{"formula": "monoclinic Zr3AgGa3", "sg": "#12", "xc": "DFT (r2SCAN)", "volume-specific absorption cross-section σ_abs/V of a small sphere in H₂O (400–700 nm) [μm²/μm³]": 16, "volume-specific absorption cross-section σ_abs/V of a small sphere in H₂O (700–1350 nm) [μm²/μm³]": 6.0}
{"formula": "CuCr5Se8", "sg": "F-43m", "xc": "DFT (r2SCAN)", "volume dependence of the magnetic moment, ∂ln m/∂ln V": 0.46, "modulus of hydrostatic compression [GPa]": 77.8}